Computed values

LAK ΔSCF on r2SCAN geometries gives a Zn atom (neighbours O at 1.90, 1.98 and 2.05 Å; H at 1.63 Å; nearest metal In at 3.26 Å; 1.63 Å from the defect) at an O vacancy holding two H (charge 0; as two H on metals; the missing O was bonded to 1 In, 1 Ga and 1 Zn; nearest metals Zn at 2.6 Å, In at 2.6 Å, Ga at 2.7 Å, Zn at 2.9 Å and Zn at 3.2 Å) in a-InGaZnO4 (low density, 5.53 g/cc) (remark: not checked against measurements; a learned potential made the glass) a core-electron binding energy shift ΔCEBE of Zn 2p from the Zn mean in the defect-free film of -0.15 eV.